r2SCAN-D4//ωB97X-D3(BJ) predicts that the ligand-exchange pathway from TaF5 + Si2H6 to TaHF4 + SiH3SiH2F in the gas phase (remark: not checked against measurements) has a ΔH_rxn at 298 K of 64.2 kJ/mol.
ωB97M(2)//PBE0-D3(BJ) predicts that the gas-phase reaction Ni(PF3)4 → Ni(PF3)3 + PF3 (remark: the same calculation in ωB97M-V missed its lab check) has an enthalpy of reaction at 298 K of 188.3 kJ/mol.
r2SCAN+rVV10//PBE0-D3(BJ) predicts that the gas-phase reaction AlH2F → AlH + HF (remark: the same calculation in ωB97M-V missed its lab check) has an enthalpy of reaction at 298 K of 326.1 kJ/mol.
optB88-vdW//PBE0-D3(BJ) gives the gas-phase reaction CH2CHCHCCH2 → CH2CHCCCH2 + H (remark: not checked against measurements) an enthalpy of reaction at 298 K of 346.7 kJ/mol.